transition-state theory on optB88-vdW//r2SCAN+rVV10 predicts that the reaction OH* + OctSH → C8H17S* + H2O (OctSH = 1-octanethiol) on amorphous SiO2 with 4.1 OH per nm² (2.90 nm² cell, gas at 10 Pa) (remark: r2SCAN+rVV10 missed its lab check on sticking probabilities; one patch of a glass that a learned potential made; the slab has a lower form) has a Arrhenius activation energy of the reaction from the adsorbed state (250 °C) of 1.65 eV, a log10 of the rate constant of the reaction from the adsorbed state in s⁻¹ (250 °C) of -4.8, a log10 of the reverse rate constant in s⁻¹ (250 °C) of -0.3 and a log10 of the reaction probability per collision (250 °C) of -11.6.

RPBE on PBEsol geometries predicts that Al on Rh's site at the 1/2⟨110⟩ 60° dislocation in Rh (Fm-3m) (Burgers vector 1/2⟨110⟩, line along ⟨110⟩, glide plane (111), one defect per 8.0 Å of line) (remark: the same calculation in r2SCAN missed its lab check in other metals) has a binding energy to the dislocation (positive if they attract) of 0.18 eV.

PBEsol (partly with r2SCAN force constants) + T-matrix and Boltzmann transport predicts that Ca on Ga's site in wurtzite GaN (P63mc) (charge -1, no free-carrier scattering, 1e20 defects/cm³) (remark: the same calculation in r2SCAN missed its lab check on dopants that give free carriers; the defect's scattering is probably a little low) has a mean phonon-defect scattering rate (1 THz) of 0.17 ns⁻¹, a mean phonon-defect scattering rate (1.5 THz) of 0.91 ns⁻¹, a mean phonon-defect scattering rate (2 THz) of 3.1 ns⁻¹, a mean phonon-defect scattering rate (3 THz) of 26 ns⁻¹, a mean phonon-defect scattering rate (4 THz) of 70 ns⁻¹ and a mean phonon-defect scattering rate (6 THz) of 18 ns⁻¹.

DFT-HSE06 predicts that tetragonal P42/nmc HfO2 with Ce substituting 25% of the cations (zero external stress, random alloy modelled by one Hf24Ce8O64 SQS) (remark: the same calculation in r2SCAN+rVV10 missed its lab check; the tetragonal cell is distorted, and is tetragonal only on average; the cell is held, and may deform if free; linear only in small fields; functionals disagree widely) has a mean static permittivity (at fixed strain) of 44.5, a lowest principal static permittivity (at fixed strain) of 22.3, a middle principal static permittivity (at fixed strain) of 39.1 and a highest principal static permittivity (at fixed strain) of 72.0.

DFT-r2SCAN gives Al,Ce-codoped polar orthorhombic (Pca2_1) ZrO2 with Al on 6.25% and Ce on 3.12% of the cation sites and compensating vacancies on 1.56% of the O sites (no applied stress, one quasirandom Zr29Al2CeO63 supercell, single-domain homogeneous reversal by way of the T phase (P4_2/nmc)) (remark: not checked against measurements) a switching barrier of 18.7 meV per formula unit, an energy of the reversed state relative to the start, with the dopants left in place of 15.0 meV per formula unit and a spontaneous polarization (half the charge switched along c) of 41.2 μC/cm².

r2SCAN molecular dynamics gives one impact of a neutral 5 eV Cl atom on MoS2 monolayer (incident along the normal, on a line that passes 1.44 Å from S at the top and 1.89 Å from S at the top, slab at 0 K, at the moment of the greatest force on the projectile) (remark: one trajectory, not a mean) a force on the projectile of 10.7 eV/Å, a distance from the projectile to the nearest S atom of 1.79 Å, a depth of the projectile (below the host's highest atom, negative above it) of -1.06 Å and a kinetic energy of the projectile of 0.48 eV.

DD-RSH-CAM predicts that Cu incorporated on the Al sublattice (Cu_Al) in CuAu-I GaAlAs2 (ordered alloy) (remark: this charge state isn't settled) has a distance from the Cu atom to its nearest neighbour, As (charge +1) of 2.40 Å and a displacement of the Cu atom from the lattice site (charge +1) of 0.06 Å.

r2SCAN+rVV10 predicts that one HCl molecule in SiOCN (amorphous, 11 at% H, model formula Si40O40N18C10H14) (solute at rest in its lowest-energy site in one amorphous cell, centred 2.7 Å from the nearest atom of the solute-free host, minimum solute–host separation r(H–O) = 1.74 Å) (remark: the glass is a bond-switching model; for the intact gas, which may also react with the glass) has a harmonic wavenumber of the guest with the glass held still (highest mode) of 2410 cm-1, a harmonic wavenumber of the guest with the glass held still (2nd highest mode) of 610 cm-1, a harmonic wavenumber of the guest with the glass held still (3rd highest mode) of 530 cm-1, a harmonic wavenumber of the guest with the glass held still (4th highest mode) of 110 cm-1, a harmonic wavenumber of the guest with the glass held still (5th highest mode) of 60 cm-1 and a harmonic wavenumber of the guest with the glass held still (6th highest mode) of 40 cm-1.

DFT (LDA) predicts that AlN (wurtzite), Sr content 12.5% and Si content 12.5% of cation sites (zero external stress, random alloy modelled by one Al36Sr6Si6N48 SQS) (remark: the same calculation in r2SCAN+rVV10 missed its lab check) has an optical permittivity perpendicular to c of 4.95 and an optical permittivity along c of 5.02.

B2GP-PLYP-D3(BJ)//ωB97X-D3(BJ) gives the gas-phase dissociation GeH3Ph → GeH2Ph + H (remark: not checked against measurements) a bond dissociation energy at 0 K of 3.47 eV.

HSE06+rVV10 on r2SCAN+rVV10 geometries gives single Ga atom on free-standing monolayer 1H-MoS2 with a V_MoS3 vacancy complex (one Mo and three neighbouring S, cut from the upper face) (as adsorbed, incident from above, supercell with 77 atoms in the sheet) a highest filled level relative to the vacuum (on the atom's side) of -5.77 eV and a lowest empty level relative to the vacuum (on the atom's side) of -4.76 eV.

CCSD(T)//ωB97X-D3(BJ) gives cleavage of the CF2CO–F bond in gas-phase CF3CO (parent molecule: trifluoroacetyl radical) (remark: not checked against measurements) a bond dissociation energy at 0 K of 3.85 eV.

r2SCAN-D4//ωB97X-D3(BJ) predicts that the formation of the ReI4⁺/I⁻ ion pair in electron collisions with free ReI5 molecules (remark: not checked against measurements) has a thermochemical threshold energy at 0 K of 5.65 eV.

ωB97M-V//r2SCAN+rVV10 predicts that AlMe2Cl adsorbed on β-Si3N4(0001) with 6.0 Cl and 6.0 NH per nm² (adsorbed as the whole molecule, 0.67 per square nanometre) (remark: not checked against measurements; at best metastable, as a reacted form is lower in r2SCAN+rVV10) has an adsorption energy (against half a free [AlMe2Cl]2 molecule) of 0.22 eV.

DFT (LDA) gives BaZrO3 (perovskite) ((110) film at -2% biaxial strain, space group Imma, pseudocubic axes a ≤ b, single domain at 0 K and fixed strain) (remark: not checked against measurements) a mean static permittivity of 40.8, a static permittivity normal to the film of 40.9, a static permittivity along a of 43.8, a static permittivity along b of 44.4 and a static permittivity along c of 34.1.

ωB97M-V//ωB97X-D3(BJ) predicts that dissociative electron capture by gaseous BCl3(OH2) to form atomic chlorine and BCl2(OH2)⁻ (a loose cluster of fragments) (remark: not checked against measurements) has a thermochemical threshold energy at 0 K of 3.41 eV.

rev-vdW-DF2 on r2SCAN+rVV10 geometries gives one Ne atom in amorphous phase of Si2N2O (remark: not checked against measurements; a learned potential made the glass) a solution energy at the lowest site (from the free gas, negative if bound, median over 5 cells) of 0.01 eV.

DFT-r2SCAN predicts that As at a substitutional site (As_C) in diamond (C) has a unpaired electrons (charge +1) of 0.0, a unpaired electrons (charge 0) of 1 and a local moment on the As atom (charge 0, in its PAW sphere) of 0.06 μB.

DFT-r2SCAN predicts that 3C-SiC (F-43m) with B on 6.25% of the C sites (3.0×10²¹ cm⁻³) (periodic array of neutral dopants, at the undoped r2SCAN lattice, site symmetry -43m) (remark: not checked against measurements; the moment in the relaxation may come from a coarse k-mesh) has a magnetic moment per dopant of 0.64 μB.

scalar-relativistic LDA predicts that a pair of neutral Br and Tc atoms in vacuum (lowest-energy state found, zero impact parameter, as a function of c.m. collision energy) (remark: not checked against measurements) has a distance of closest approach (at 1 eV) of 1.766 Å, a distance of closest approach (at 3 eV) of 1.707 Å, a distance of closest approach (at 10 eV) of 1.573 Å, a distance of closest approach (at 30 eV) of 1.374 Å, a distance of closest approach (at 100 eV) of 1.123 Å and a distance of closest approach (at 300 eV) of 0.884 Å.

r2SCAN+rVV10 gives the etch step (*Si)2(*SiI)SiI + I(g) → (*Si)2SiI2 + *SiI• (I• breaking the Si-Si dimer bond) on Si(100)-(2×1):I with one I on each dimer atom (1.18 nm^2 surface supercell) (remark: includes the strain of a crowded layer; the saddle may be that of another motion; without the halogen atom's spin-orbit coupling) a zero-point correction to the transition-state energy (relative to the separated reactants) of 0.00 eV.

PBEsol (partly with r2SCAN force constants) + T-matrix and Boltzmann transport predicts that Fe in an interstitial position (Fe_i) in bixbyite In2O3 (1 × 10^20 defects per cm^3, each with charge +2 and 4 unpaired electrons, no phonon scattering by free carriers) (remark: the same calculation in r2SCAN missed its lab check on dopants that give free carriers; the defect's scattering is probably a little low; leaves out scattering by the defect's spin or reorientation; may not be converged in the phonon mesh; rough, as an atom is too loosely held to be harmonic) has a lattice thermal conductivity at 200 K of 10.3 W/(m K), a lattice thermal conductivity at 400 K of 6.05 W/(m K) and a lattice thermal conductivity at 600 K of 4.52 W/(m K).

ωB97M-V//PBE0-D3(BJ) predicts that the gas-phase reaction Ti(NEtMe)4 → TiH(NEtMe)3 + MeN=CHMe (remark: not checked against measurements) has a reaction enthalpy at 298 K of 164.7 kJ/mol, a Gibbs energy of reaction at 298 K and 1 bar of 114 kJ/mol, a Gibbs energy of reaction at 500 K and 1 bar of 77 kJ/mol and a Gibbs energy of reaction at 700 K and 1 bar of 40 kJ/mol.

rev-vdW-DF2 gives the fragmentation of surface-bound CCHCHCCHC into surface-bound CHCCHCHC and a carbon adatom on the silicon-terminated (021) face of C49 TiSi2 (axes chosen so that a < c < b) (remark: this method missed its lab check) an activation barrier from the adsorbed reactant of 1.58 eV.

r2SCAN with HSE06 band edges gives Fe incorporated on the C sublattice (Fe_C) in 4H-SiC (substitutional site 2a, coordination number 4 with Si ligands, mean bond length at the site 1.89 Å) (remark: less sure for a partly filled d or f shell; the host's gap may be too narrow; this method missed its lab check) a transition level above valence band (+2/+1) of 1.06 eV, a transition level below conduction band (+2/+1) of 2.08 eV, a transition level above valence band (+1/0) of 1.73 eV and a transition level below conduction band (+1/0) of 1.41 eV.

DFT-r2SCAN gives the asymmetric 8.2° tilt grain boundary about [0001], (1 -2 1 0)/(3 -8 5 0) in hcp Ru (remark: a lower structure may exist) an excess volume per area of 0.17 Å and a shortest Ru-Ru distance of 2.20 Å.

r2SCAN-D4//ωB97X-D3(BJ) gives gas-phase HCl activation by PtCl2(CO) through oxidative addition to yield PtHCl3(CO) (remark: the same calculation in ωB97M-V missed its lab check on transition metals' reaction enthalpies) a reaction enthalpy at 298 K of -13.6 kJ/mol.

LC-ωPBE-D3(BJ)/SMD//B3LYP-D4 with no outer waters gives the aqueous conversion of [Y(NH3)(OH)(H2O)6]²⁺ (dodecahedral, singlet) to [Y(NH3)(OH)(H2O)5]²⁺ (capped octahedral, singlet) (balanced with H2O(l)) (remark: not checked against measurements) a standard Gibbs energy change at 25 °C of -6.6 kJ/mol.

scalar-relativistic Hartree-Fock gives a pair of neutral Mn and Pt atoms in vacuum (zero of energy at infinitely separated atoms, lowest electronic state obtained) (remark: not checked against measurements; lacks spin-orbit coupling, which matters here) an interaction energy (1.6 Å apart) of 11.97 eV, an interaction energy (1.8 Å apart) of 4.781 eV and an interaction energy (2 Å apart) of 1.492 eV.

scalar-relativistic Hartree-Fock predicts that a pair of neutral Mn and Se atoms in vacuum (zero of energy at infinitely separated atoms, lowest electronic state obtained) (remark: not checked against measurements) has an interaction energy (1.2 Å apart) of 48.00 eV, an interaction energy (1.3 Å apart) of 31.78 eV, an interaction energy (1.4 Å apart) of 21.29 eV, an interaction energy (1.5 Å apart) of 13.83 eV, an interaction energy (1.6 Å apart) of 8.679 eV and an interaction energy (1.8 Å apart) of 2.810 eV.

r2SCAN molecular dynamics gives the recoil ejection of Al from the surface of bare Al(110) (kick along the outward normal to the Al atom, which has 7 Al-Al bonds to the surface and is outermost, 0.90 nm² cell at 0 K, one trajectory after a recoil of 4.102 eV) a force pulling the Al back (at 92.94 fs) of 0.73 eV/Å and a force pulling the Al back (at 116.28 fs) of 0.36 eV/Å.

PBE0-D3(BJ)/SMD//B3LYP-D4 with no outer waters gives the aqueous conversion of [Hf(HPO4)(OH)2(H2O)3] (pentagonal bipyramidal, singlet, ligand bound by 2 phosphoryl O, protonated at phosphoryl O) to [Hf(H2PO4)(OH)3(H2O)2] (octahedral, singlet, ligand bound by 1 phosphoryl O, protonated at phosphoryl O ×2) (balanced by liquid water; ligand, in any protonation state: phosphate) (remark: not checked against measurements) a standard Gibbs energy change at 25 °C of -6.6 kJ/mol.